Simulation summary

Within AM05, Au2Ni2La3 (C2/m, No. 12) (remark: doubtful: it includes the strain energy of another functional's geometry) is found to have a formation energy from the elements of -0.5 eV atom⁻¹.